Computed values

- amorphous In-Zn oxide (In:Zn = 2:1), O atom (bonded to 3 In and 1 Zn; 3.48 Å from the defect) at two interstitial H from a split H2 (charge 0; as one H on metal and a hydroxyl; the metals nearest to either H are Zn at 1.8 Å, In at 2.0 Å, Zn at 2.5 Å, In at 2.6 Å and In at 2.6 Å): r2SCAN (remark: such values missed their lab check; a learned potential made the glass) ¹⁷O NMR quadrupolar coupling parameter C_Q 3.25 MHz, asymmetry parameter η of the electric field gradient tensor 0.40
- gaseous ZrCl3(O2CH), name: trichloro(formato)zirconium: binary-encounter-Bethe (BEB) theory on G0W0 levels//ωB97X-D3(BJ) (remark: not checked against measurements) ionization rate constant Kiz for Maxwellian electrons at Te = 2 eV 2.6e-16 m³/s, ionization rate constant Kiz for Maxwellian electrons at Te = 3 eV 2.8e-15 m³/s, ionization rate constant Kiz for Maxwellian electrons at Te = 5 eV 2.1e-14 m³/s, ionization rate constant Kiz for Maxwellian electrons at Te = 10 eV 1.2e-13 m³/s
- beta-silicon nitride, C incorporated on the Si sublattice complexed with Hf incorporated on the Si sublattice, spin state with total moment 0 μB for defect charge 0 and 1 μB for defect charge -1: DD-r²SCAN configuration coordinate displacement ΔQ for the 0/-1 transition 1.62 amu^½ Å, peak atomic displacement for the 0/-1 charge-state pair 0.14 angstrom
- gas-phase dissociation ZrCl3(hfac) → ZrCl3 + hfac, hfac: hexafluoroacetylacetonato: r²SCAN-D4//ωB97X-D3(BJ) (remark: not checked against measurements) BDE at 0 K 5.06 eV
- α-cristobalite SiO2(101) surface with 4.9 single silanol groups per nm², C atom (in C7H9MgO3; bonded to H and 2 C; C-C 1.37 to 1.44 Å) of the adsorbed product of the step O-Mg(EtCp)* + O3 → O-Mg(EtCpO3)* (earlier: Mg(EtCp)2 binds at O-H and loses EtCp as EtCpH), coverage = 0.61/nm2: PBEsol ΔSCF on r²SCAN+rVV10 geometries (remark: not checked against measurements; the product may have lower forms) core-level C 1s binding-energy shift (relative to C bonded to H, 2 C and Mg in gaseous Mg(EtCp)2, C-C 1.42 Å, C-Mg 2.32 Å) 0.33 eV
- InN (10-10) surface, otherwise clean, reaction SiH3* → SiH2* + H* (decomposition of an adsorbed fragment; the group's H moves to a surface N atom that is two bonds from its site, and its Si atom bonds to a surface In atom that is three or more bonds from its site) at two bonded surface atoms (In-H and N-SiH3), 1.61 nm² supercell: RPBE//r²SCAN+rVV10 (remark: r2SCAN+rVV10 missed its lab check on barriers; other bonds change too; the product isn't quite the equation's) reverse reaction barrier 0.87 eV
- non-crystalline HfO2 layer over a non-crystalline InGa3Zn2O8 underlayer, O atom (bonded to 1 Ga at 1.86 Å, 1 Hf at 2.08 Å and 1 In at 2.12 Å; 2.1 Å from the defect's centre; 1.8 Å into the amorphous InGa3Zn2O8 from the interface) at a Ga vacancy with added 3 H (charge +3; spin moment 1 μB; 2.4 Å into the amorphous InGa3Zn2O8 from the interface) in a stack: r²SCAN ΔSCF on HSE06 geometries (remark: atoms' shifts narrowly missed their lab check; one small model of the interface; the mean of any spin-split line; includes a wider rearrangement of the stack; an unsure alignment; atoms move off their sites) O 1s binding energy shift relative to the average inside the defect-free amorphous InGa3Zn2O8 0.69 eV
- reaction Ir(EtCp)* → Ir(cyclo[C(CH2CH2)CHCHCHCH])* + H* on Ir(100): harmonic transition-state theory on optB88-vdW//rev-vdW-DF2 (remark: the same calculation in rev-vdW-DF2 missed its lab check on barriers; an adsorbate's ring lies on the surface, and has nearly left its metal) log10 of the backward rate constant in site⁻¹ s⁻¹ at 300 °C and unit coverages 3.7
- polar orthorhombic (Pca21) HfO2 with Se on 3.12% of the anion sites, stress-free, Hf32O62Se2 cell: r²SCAN+rVV10 (remark: not checked against measurements) calculated energy gap (counting any defect levels) 2.8 eV
- orthorhombic dinickel silicide (Pnma, #62), P hopping between interstitial positions, stable configuration: substitutional P on the Si sublattice plus the ejected Si atom: RPBE on rescaled r²SCAN geometries (remark: not checked against measurements; the lowest interstitial has a host atom off its site, which may take a high barrier to reach; in the undisturbed crystal it would dissolve less, bind to vacancies more strongly and perhaps move faster; the small cell strains the saddle, raising its energy; reaching this path from the most stable site may cost more) diffusion barrier along [010] without ZPE correction 0.62 eV, migration energy Em along [010] including r2SCAN ZPE 0.60 eV
- monoclinic IGZO (P2/m, #10), Al incorporated on the Zn sublattice complexed with a Ga vacancy, ordered-cation model, N↑ − N↓ equivalent to 1 μB at q = -1 and 0 μB at q = -2: r2SCAN (remark: one charge is never the lowest (negative U); the same atoms are lower as another defect; this method missed its lab check) transition level ε(-/2-) measured from the VBM 0.67 eV, transition level ε(-/2-) measured down from the CBM 1.12 eV
- amorphous ternary oxide containing indium and zinc in a mole ratio of 5 to 1, O atom (bonded to 4 In; 2.73 Å from the defect) at an O vacancy holding one H (charge +1; as H on metal; the missing O was bonded to 3 In and 1 Zn; nearest metals In at 2.1 Å, In at 2.2 Å, In at 2.6 Å, Zn at 3.3 Å and In at 3.4 Å): LAK on r²SCAN geometries (remark: such values missed their lab check; a learned potential made the glass) ¹⁷O NMR quadrupolar coupling parameter C_Q 1.67 MHz
- Mo (Im-3m), free-standing 4.91 nm thick (110) film, 22 atomic layers, 300 K, current along [1-1-1]: RPBE on rescaled r²SCAN geometries (remark: not checked against measurements) ballistic conductance per width G/W at -0.2 eV relative to the Fermi level 72.9 G₀/nm, ballistic conductance per width G/W at -0.1 eV relative to the Fermi level 75.3 G₀/nm, ballistic conductance per width G/W at +0.1 eV relative to the Fermi level 81.4 G₀/nm, ballistic conductance per width G/W at +0.2 eV relative to the Fermi level 89.3 G₀/nm
- pristine (110) face of RuO2, ordered monolayer of the phosphonic acid C6H7O3P (R-PO(OH)2 → RPO3H* + H*, R = phenyl, H* on a surface anion), 2-molecule cell, 3.4 molecules/nm²: optB88-vdW on rev-vdW-DF2 geometries (remark: not checked against measurements; r2SCAN+rVV10's magnetism here may be an artefact; noisy by about 0.05 eV) substrate workfunction (WF) before SAM deposition 5.76 eV
- antipolar orthorhombic Pbca ZrO2 with a thulium cation fraction of 18.8% and a compensating oxygen-vacancy concentration of 4.69% of O sites, relaxed lattice parameters and positions (zero stress), one Zr26Tm6O61 SQS, no configurational averaging: PBEsol (remark: not checked against measurements; the polar phase is strongly distorted; a more distorted form of the stress-free antipolar phase is lower) relative energy with respect to the ferroelectric Pca2_1 phase 2.3 meV per formula unit
- amorphous In-Ga-Zn-O (In:Ga:Zn = 10:1:1), Zn atom (bonded to 4 O; to 5 O without the defect; 2.50 Å from the defect) at an O vacancy with one H 2.5 Å away (charge -1; as H on metal; the missing O was bonded to 2 In and 1 Ga; the metals nearest to the vacant site are In at 1.4 Å, Ga at 1.6 Å, In at 2.2 Å, In at 3.2 Å and In at 3.5 Å): r2SCAN (remark: such values missed their lab check; a learned potential made the glass; metals trap two of the electrons, and in HSE06 such forms are almost never as stable as charge +1) electric quadrupole interaction constant C_Q(⁶⁷Zn) 34.1 MHz, asymmetry parameter η of the electric field gradient tensor 0.49
- reaction Al(N(CH3)2)3* → Al(N(CH3)2)2* + N(CH3)2* on Al/Sc-terminated Al3Sc(111) precovered with 10.3 Sc per nm², supercell area of 2.03 nm²: harmonic transition-state theory on r²SCAN+rVV10//rev-vdW-DF2 (remark: the same calculation in rev-vdW-DF2 missed its lab check on clean surfaces' barriers; the surface itself rearranges; may include the slab's own magnetism; may be too fast, as any rise to the separated fragments isn't counted) log10 of the rate constant of the forward reaction in s⁻¹ at 200 °C 9.9, log10 of the rate constant of the forward reaction in s⁻¹ at 300 °C 10.4, log10 of the rate constant of the forward reaction in s⁻¹ at 400 °C 10.8, log10 of the reaction probability per incident gas molecule at 300 °C 0.0
- cubic purple plague (Fm-3m, #225), Y incorporated on the Au sublattice: RPBE on r²SCAN geometries (remark: not checked against measurements) solution energy of Y relative to bulk Y and bulk Au 2.96 eV
- tin-doped InSb (F-43m) with a dopant concentration of 9.0×10²⁰ atoms/cm³ (6.25% of the indium replaced), non-SOC calculation, ordered array of charge-neutral dopants, undoped r2SCAN+rVV10 cell parameters: r2SCAN (remark: not checked against measurements) height of the Fermi level above the conduction band bottom for rigid-band doping of the pure crystal to the same free-electron density 1.082 eV, rigid-band density of states at the Fermi level of the undoped host at the same electron concentration 4.1e+21 per eV per cm³
- reaction Hf(MeCp)2(NH2)* → Hf(MeCp)2(NH)* + H* on Hf/N-terminated HfN(100): RPBE//rev-vdW-DF2 (remark: this method puts whole depositions too far uphill; an adsorbate's ring lies on the surface, and has nearly left its metal) ΔE_rxn (species adsorbed separately) -0.55 eV
- β-gallium oxide, In incorporated on the Ga sublattice complexed with Si incorporated on the Ga sublattice, charge state +1, on 6-fold and 4-fold coordinated Ga sites, C1 symmetry: RPBE at r²SCAN's lattice mean separation of the defect's silicon atom from 4 neighbouring oxygen atoms 1.654 angstrom
- adsorbed CH3 on Si-terminated NiSi2(111) carrying 9.5 pre-adsorbed Cl per nm², supercell area of 1.15 nm²: r²SCAN+rVV10//rev-vdW-DF2 (remark: the same calculation in rev-vdW-DF2 missed its lab check on clean surfaces; the surface itself rearranges; the layer rearranges into a higher form than its reference, and a lower one may exist) ΔE_ads (negative for stable adsorption) -1.63 eV, change in adsorption energy relative to the clean surface (positive = weaker binding) 1.07 eV
- excess Ir atom in non-crystalline Si4O5N2, q = 0, ensemble mean over amorphous models, lowest-energy site in each: r2SCAN (remark: a learned potential made the glass) net Bader charge of Ir -0.32 e, total spin moment of the cell 1 Bohr magnetons
- hexagonal tantalum disilicide (P6222, #180), C40 structure, (0001)[-12-10] shear, all other stress components relaxed: r2SCAN elastic strain energy per atom at a shear strain of 1.4% 1.3 meV atom⁻¹, elastic strain energy per atom at a shear strain of 3.5% 8.3 meV atom⁻¹, elastic strain energy per atom at a shear strain of 7% 32.7 meV atom⁻¹, elastic strain energy per atom at a shear strain of 10.5% 72.5 meV atom⁻¹, elastic strain energy per atom at a shear strain of 14% 125.6 meV atom⁻¹, elastic strain energy per atom at a shear strain of 17.5% 188.9 meV atom⁻¹
- TiSi2 (Cmcm), dissolved Mo, rich limits set by the pure elements or spontaneous vacancies, ignoring other compounds: r2SCAN (remark: this method missed its lab check) activation energy for Ti-vacancy-mediated diffusion at equilibrium under Ti-rich conditions, referenced to the most stable site 8.29 eV, equilibrium Ea for Ti-vacancy-assisted diffusion from the ground-state site, Si-rich 6.39 eV
- polar o-phase (Pca21) Hf0.5Zr0.5O2 (111) film with 6 layers of metal ions and vacuum on both sides, polar axis c, Hf and Zr in alternate planes, with 1 × (OH⁻ added on the positive face and H⁺ added on the negative face), doped with 2 Y for Hf and 1 O vacancy per 45 Å² cell, dopants in the outermost cation layer at the polarization's negative face: PBEsol on r²SCAN+rVV10 geometries (remark: not checked against measurements; includes a lasting rearrangement of the host; sensitive to the arrangement of H) vacuum-level offset of the doped film minus that of the undoped film (positively polarized surface relative to negatively polarized surface) 0.86 eV
- HfF4* + SiH3* → HfF3* + SiH3F* over Si-terminated HfSi(210), with the axes ordered b < c < a: harmonic transition-state theory on RPBE//rev-vdW-DF2 log10(kf/s⁻¹) at 200 °C, per site at unit coverages 3.1, log10(kf/s⁻¹) at 300 °C, per site at unit coverages 4.8, log10(kf/s⁻¹) at 400 °C, per site at unit coverages 6.1, log10 of the backward rate constant in site⁻¹ s⁻¹ at 300 °C and unit coverages 8.2
- amorphous ternary oxide containing gallium and zinc in a mole ratio of 1 to 1, O atom (bonded to 2 Ga and 1 Zn; 2.04 Å from the defect) at an O vacancy (charge 0; the missing O was bonded to 2 Ga and 2 Zn; nearest metals Ga at 1.2 Å, Ga at 1.6 Å, Zn at 2.4 Å, Zn at 2.4 Å and Zn at 3.4 Å): HSE06 on r²SCAN geometries (remark: such values missed their lab check; a learned potential made the glass) ¹⁷O NMR quadrupolar coupling parameter C_Q 5.71 MHz
- amorphous ternary oxide containing gallium and zinc in a mole ratio of 1 to 2, O atom (bonded to 2 Ga and 1 Zn; 2.37 Å from the defect) at an O vacancy (charge +2; the missing O was bonded to 4 Zn; nearest metals Zn at 2.2 Å, Zn at 2.6 Å, Zn at 2.8 Å, Ga at 3.1 Å and Zn at 3.3 Å): r2SCAN (remark: not checked against measurements; a learned potential made the glass; includes a lasting rearrangement of the glass; without the cell's charged background, about 0.2 eV higher per unit of positive charge; with the core hole its sign may differ) initial-state chemical shift of the O 1s binding energy from its mean in the defect-free film 0.51 eV, initial-state O 1s core-level binding energy shift relative to the same atom in the defect-free structure -0.02 eV
- RuAl (Pm-3m), Ge migration by the vacancy mechanism, starting from Ge on Ru's site and a vacancy of Ru, whose lowest pair has Ge moved to Al's site: r2SCAN q_Bader(Ge) at the transition state 0.07 e, μ(Ge) at the transition state 0 Bohr magnetons, saddle-point relaxation volume 6.4 Å3, shortest Ge-Ru interatomic distance at the saddle point 2.36 angstrom, shortest Ge-Al interatomic distance at the saddle point 2.77 angstrom
- sphalerite-type ZnS with Mg occupying 4.17% of the cation sublattice, relaxed lattice parameters and positions (zero stress), one Zn46Mg2S48 SQS, no configurational averaging: r2SCAN (remark: not checked against measurements) a-axis length 5.401 angstrom
- lone Pt adatom at a square-microfaceted A step on Os(0001): r²SCAN+rVV10 E(step foot) − E(terrace) -1.405 eV